Simulation summary

1. Bi2Pb4S7 (space group R-3m, no. 166), neutral V_S: r²SCAN+rVV10 change of the net moment by a vacancy 0.00 μB
2. Fe4Sc3Ge4 (space group Immm, no. 71), neutral V_Fe: r²SCAN change of the net moment by a vacancy 2.37 μB
3. Bi3PbMg5Li3 (space group R3m, no. 160), neutral V_Mg: r²SCAN change of the net moment by a vacancy 0.00 μB
4. Zr2HfYN4 (space group R3m, no. 160), neutral V_N: r²SCAN change of the net moment by a vacancy 0.00 μB
5. Sr3SiO5 (strontium oxyorthosilicate) (space group P4/ncc, no. 130), neutral V_Si: r²SCAN change of the net moment by a vacancy 0.00 μB
6. rhodonite (manganese(II) metasilicate) (space group P-1, no. 2), neutral V_Mn: r²SCAN+U change of the net moment by a vacancy -5 μB
7. CsBF4 (space group Pnma), neutral B vacancy: r²SCAN+rVV10 change of the net moment by a vacancy 1 μB
8. perovskite TiYO3, neutral V_O: r²SCAN+U change of the net moment by a vacancy 0.00 μB
9. Ca3Ga2O6 (space group I4/mmm), neutral O vacancy: r²SCAN change of the net moment by a vacancy 0.00 μB
10. Rh2ScSi (space group Cmcm, no. 63), neutral V_Rh: r²SCAN change of the net moment by a vacancy 0.00 μB
11. Ir2GaO6 (space group P321, no. 150), neutral V_O: r²SCAN change of the net moment by a vacancy 1.77 μB
12. InY4N3 (space group P6_3/mmc, no. 194), neutral V_N: r²SCAN change of the net moment by a vacancy 0.00 μB
13. UCd2O5 (space group C2/c, no. 15), neutral V_O: r²SCAN change of the net moment by a vacancy 2 μB
14. Co6Mn5Ge (space group Immm, no. 71), neutral V_Co: r²SCAN change of the net moment by a vacancy 2.93 μB
15. Pd3RbO6 (space group C2/m, no. 12), neutral V_O: r²SCAN change of the net moment by a vacancy 0.00 μB
16. Zn2CdS3 (space group Cc, no. 9), neutral V_Zn: r²SCAN+rVV10 change of the net moment by a vacancy 0.00 μB
17. Zn2MgO3 (space group Imm2, no. 44), neutral V_O: HSE06 change of the net moment by a vacancy 0.00 μB
18. AlGeTe (space group R-3m, no. 166), neutral V_Al: r²SCAN+rVV10 change of the net moment by a vacancy 0.00 μB
19. Pd2YSi (space group Pnma, no. 62), neutral V_Pd: r²SCAN change of the net moment by a vacancy 0.00 μB
20. Sr2MgB2O6 (space group C2/m, no. 12), neutral V_O: r²SCAN change of the net moment by a vacancy 0.00 μB
21. Sc2MnO4 (space group Fd-3m, no. 227), neutral V_O: r²SCAN+U change of the net moment by a vacancy 0.00 μB
22. Nb2TiC2 (space group R-3m, no. 166), neutral V_C: r²SCAN change of the net moment by a vacancy 0.00 μB
23. GaAlAsP (space group I212121), neutral Al vacancy: r²SCAN change of the net moment by a vacancy 3 μB
24. AgHoBaS3 (space group C2/m, no. 12), neutral V_S: HSE06+D3 (remark: 4f moments left out) change of the net moment by a vacancy 0.00 μB